Computed values

bare Pt(111), butanal adsorbed, 1.07 nm² cell | transition-state theory on optB88-vdW//r²SCAN+rVV10 (remark: not checked against measurements; its electronic state is in doubt) | k<sub>B</sub> T² d ln k<sub>des</sub>/dT for molecular desorption at 250 °C 0.64 eV | log10 of the molecular desorption rate constant in s⁻¹ at 150 °C 10.7 | log10 of the molecular desorption rate constant in s⁻¹ at 250 °C 12.2
amorphous Al<sub>2</sub>O<sub>3</sub> with 7.2 OH/nm², bis(tert-butylimido)bis(dimethylamido)molybdenum adsorbed on a full inhibitor layer of (dimethylamino)trimethylsilane (bound by SiMe3(NMe2) + H* → SiC3H9* + C2H7N; 2.7 per nm²), 1.11 nm² cell | transition-state theory on ωB97M-V//r²SCAN+rVV10 (remark: not checked against measurements; crowded by its periodic images; one patch of a glass that a learned potential made; the slab has a lower form; with estimated vibrations) | k<sub>B</sub> T² d ln k<sub>des</sub>/dT for molecular desorption at 250 °C 0.93 eV | log10 of the molecular desorption rate constant in s⁻¹ at 150 °C 8.6 | log10 of the molecular desorption rate constant in s⁻¹ at 250 °C 10.7 | log10 of the molecular desorption rate constant in s⁻¹ at 350 °C 12.1
amorphous SiO<sub>2</sub> with 4.1 OH/nm², W(CO)6 adsorbed, 1.45 nm² cell | transition-state theory on ωB97M-V//r²SCAN+rVV10 (remark: not checked against measurements; one patch of a glass that a learned potential made; the slab has a lower form) | k<sub>B</sub> T² d ln k<sub>des</sub>/dT for molecular desorption at 250 °C 0.68 eV | log10 of the molecular desorption rate constant in s⁻¹ at 150 °C 9.5 | log10 of the molecular desorption rate constant in s⁻¹ at 250 °C 11.1 | log10 of the molecular desorption rate constant in s⁻¹ at 350 °C 12.1 | log10 of the molecular desorption rate constant in s⁻¹ at 450 °C 12.9
clean TiN(100), MoCl5 adsorbed on a full inhibitor layer of acetic acid (bound by AcOH → C2H3O2* + ½ H2; 5.6 per nm²), less one molecule per cell,, 1.78 nm² cell | transition-state theory on r²SCAN+rVV10 (remark: not checked against measurements; with estimated vibrations) | k<sub>B</sub> T² d ln k<sub>des</sub>/dT for molecular desorption at 400 °C 3.66 eV | base-10 logarithm of the Arrhenius A factor for non-dissociative desorption in s⁻¹ at 400 °C 19.3 | log10 of the molecular desorption rate constant in s⁻¹ at 250 °C -16.1 | log10 of the molecular desorption rate constant in s⁻¹ at 400 °C -8.2 | log10 of the molecular desorption rate constant in s⁻¹ at 550 °C -3.2
NH<sub>2</sub>/NH-terminated amorphous Si<sub>3</sub>N<sub>4</sub> (4.3 NH<sub>2</sub>/nm², 4.3 NH/nm²), Mo(CO)6 adsorbed on a full inhibitor layer of HCOOH (bound by HCOOH + NH2* → CHO2* + NH3; 4.3 per nm²), less one molecule per cell,, 1.16 nm² cell | transition-state theory on HSE06-D3(BJ)//r²SCAN+rVV10 (remark: not checked against measurements; one patch of a glass that a learned potential made; the slab has a lower form; with estimated vibrations) | k<sub>B</sub> T² d ln k<sub>des</sub>/dT for molecular desorption at 250 °C 0.58 eV | log10 of the molecular desorption rate constant in s⁻¹ at 150 °C 9.4 | log10 of the molecular desorption rate constant in s⁻¹ at 250 °C 10.8 | log10 of the molecular desorption rate constant in s⁻¹ at 350 °C 11.7
clean (110) surface of tungsten, Mo(CO)6 adsorbed on a full inhibitor layer of hexafluoroacetylacetone (enol) (bound by Hhfac → C5HO2F6* + ½ H2; 2.0 per nm²), less one molecule per cell,, 1.48 nm² cell | transition-state theory on rev-vdW-DF2//r²SCAN+rVV10 (remark: not checked against measurements; with estimated vibrations) | k<sub>B</sub> T² d ln k<sub>des</sub>/dT for molecular desorption at 250 °C 3.54 eV | log10 of the molecular desorption rate constant in s⁻¹ at 150 °C -22.6 | log10 of the molecular desorption rate constant in s⁻¹ at 250 °C -14.5 | log10 of the molecular desorption rate constant in s⁻¹ at 350 °C -9.1
amorphous Si<sub>2</sub>N<sub>2</sub>O with surface coverages of 1.7 nm⁻² for NH<sub>2</sub>, 3.4 nm⁻² for OH and 3.4 nm⁻² for NH, GeH4 adsorbed, 1.18 nm² cell | transition-state theory on rev-vdW-DF2//r²SCAN+rVV10 (remark: not checked against measurements; one patch of a glass that a learned potential made; the slab has a lower form) | k<sub>B</sub> T² d ln k<sub>des</sub>/dT for molecular desorption at 250 °C 0.13 eV | log10 of the molecular desorption rate constant in s⁻¹ at 150 °C 12.7 | log10 of the molecular desorption rate constant in s⁻¹ at 250 °C 13.0
clean (0001) surface of ruthenium, bis(ethylcyclopentadienyl)ruthenium adsorbed on a full inhibitor layer of butylamine (bound by BuNH2 → C4H10N* + ½ H2; 2.5 per nm²), less one molecule per cell,, 1.57 nm² cell | transition-state theory on rev-vdW-DF2//r²SCAN+rVV10 (remark: not checked against measurements; with estimated vibrations) | k<sub>B</sub> T² d ln k<sub>des</sub>/dT for molecular desorption at 250 °C 1.41 eV | log10 of the molecular desorption rate constant in s⁻¹ at 150 °C 1.6 | log10 of the molecular desorption rate constant in s⁻¹ at 250 °C 4.9 | log10 of the molecular desorption rate constant in s⁻¹ at 350 °C 7.1
hydroxylated (-111) surface of monoclinic HfO<sub>2</sub> with terminal and bridging OH coverages of 2.3 and 2.3 nm⁻², respectively, tetrakis(dimethylamido)hafnium adsorbed, 1.31 nm² cell | transition-state theory on HSE06-D3(BJ)//r²SCAN+rVV10 (remark: not checked against measurements) | k<sub>B</sub> T² d ln k<sub>des</sub>/dT for molecular desorption at 250 °C 2.98 eV | log10 of the molecular desorption rate constant in s⁻¹ at 150 °C -10.2 | log10 of the molecular desorption rate constant in s⁻¹ at 250 °C -3.4 | log10 of the molecular desorption rate constant in s⁻¹ at 350 °C 1.2 | log10 of the molecular desorption rate constant in s⁻¹ at 450 °C 4.5
amorphous TiO<sub>2</sub> with 4.1 OH/nm², tetrakis(dimethylamido)hafnium adsorbed on a full inhibitor layer of trimethoxy(propyl)silane (bound by Si(nPr)(OMe)3 + H* → SiC5H13O2* + CH4O; 2.0 per nm²), less one molecule per cell,, 1.46 nm² cell | transition-state theory on r²SCAN+rVV10 (remark: not checked against measurements; one patch of a glass that a learned potential made; with estimated vibrations) | k<sub>B</sub> T² d ln k<sub>des</sub>/dT for molecular desorption at 250 °C 0.80 eV | base-10 logarithm of the Arrhenius A factor for non-dissociative desorption in s⁻¹ at 250 °C 19.1 | log10 of the molecular desorption rate constant in s⁻¹ at 150 °C 9.5 | log10 of the molecular desorption rate constant in s⁻¹ at 250 °C 11.4 | log10 of the molecular desorption rate constant in s⁻¹ at 350 °C 12.6
m-ZrO<sub>2</sub>(-111) hydroxylated with 4.5 bridging OH nm⁻², MoOF4 adsorbed, 1.33 nm² cell | transition-state theory on HSE06-D3(BJ)//r²SCAN+rVV10 (remark: not checked against measurements; includes a rearrangement of the surface) | k<sub>B</sub> T² d ln k<sub>des</sub>/dT for molecular desorption at 250 °C 3.06 eV | log10 of the molecular desorption rate constant in s⁻¹ at 150 °C -18.1 | log10 of the molecular desorption rate constant in s⁻¹ at 250 °C -11.1 | log10 of the molecular desorption rate constant in s⁻¹ at 350 °C -6.4 | log10 of the molecular desorption rate constant in s⁻¹ at 450 °C -3.0
AlN(0001) with 75% of the surface Al atoms bearing NH<sub>2</sub> and 25% bearing NH<sub>3</sub>, acetic acid adsorbed, 1.00 nm² cell | transition-state theory on HSE06-D3(BJ)//r²SCAN+rVV10 (remark: not checked against measurements; the polar slab has an unscreened field) | k<sub>B</sub> T² d ln k<sub>des</sub>/dT for molecular desorption at 250 °C 0.51 eV | log10 of the molecular desorption rate constant in s⁻¹ at 150 °C 10.5 | log10 of the molecular desorption rate constant in s⁻¹ at 250 °C 11.7 | log10 of the molecular desorption rate constant in s⁻¹ at 350 °C 12.4 | log10 of the molecular desorption rate constant in s⁻¹ at 450 °C 13.0
disordered RuO<sub>2</sub> layer on Ru(0001), with 3.8 OH per nm² (a model of ruthenium's native oxide), acetylacetone (enol) adsorbed, 1.57 nm² cell | transition-state theory on rev-vdW-DF2//r²SCAN+rVV10 (remark: not checked against measurements; its electronic state is in doubt; one patch of a glass that a learned potential made) | k<sub>B</sub> T² d ln k<sub>des</sub>/dT for molecular desorption at 250 °C 0.86 eV | log10 of the molecular desorption rate constant in s⁻¹ at 150 °C 8.6 | log10 of the molecular desorption rate constant in s⁻¹ at 250 °C 10.5 | log10 of the molecular desorption rate constant in s⁻¹ at 350 °C 11.9 | log10 of the molecular desorption rate constant in s⁻¹ at 450 °C 12.8
clean (0001) surface of cobalt, MoO2Cl2 adsorbed on a full inhibitor layer of (dimethylamino)trimethylsilane (bound by SiMe3(NMe2) → SiC5H14N* + ½ H2; 2.0 per nm²), 1.47 nm² cell | transition-state theory on r²SCAN+rVV10 (remark: not checked against measurements; with estimated vibrations) | k<sub>B</sub> T² d ln k<sub>des</sub>/dT for molecular desorption at 400 °C 2.65 eV | base-10 logarithm of the Arrhenius A factor for non-dissociative desorption in s⁻¹ at 400 °C 17.2 | log10 of the molecular desorption rate constant in s⁻¹ at 250 °C -8.4 | log10 of the molecular desorption rate constant in s⁻¹ at 400 °C -2.7 | log10 of the molecular desorption rate constant in s⁻¹ at 550 °C 0.9
bare C54-TiSi2(001), MoOCl4 adsorbed, 1.57 nm² cell | transition-state theory on optB88-vdW//r²SCAN+rVV10 (remark: not checked against measurements; a lower, reacted state exists; the slab has a lower form) | k<sub>B</sub> T² d ln k<sub>des</sub>/dT for molecular desorption at 250 °C 6.29 eV | log10 of the molecular desorption rate constant in s⁻¹ at 150 °C -56.3 | log10 of the molecular desorption rate constant in s⁻¹ at 250 °C -41.9 | log10 of the molecular desorption rate constant in s⁻¹ at 350 °C -32.2 | log10 of the molecular desorption rate constant in s⁻¹ at 450 °C -25.2
clean (111) surface of copper, RuO4 adsorbed on a full inhibitor layer of methanethiol (bound by MeSH → CH3S* + ½ H2; 6.1 per nm²), less one molecule per cell,, 1.48 nm² cell | transition-state theory on rev-vdW-DF2//r²SCAN+rVV10 (remark: not checked against measurements; the inhibitors move aside, over an unknown barrier; with estimated vibrations) | k<sub>B</sub> T² d ln k<sub>des</sub>/dT for molecular desorption at 250 °C 2.23 eV | log10 of the molecular desorption rate constant in s⁻¹ at 150 °C -9.6 | log10 of the molecular desorption rate constant in s⁻¹ at 250 °C -4.5 | log10 of the molecular desorption rate constant in s⁻¹ at 350 °C -1.1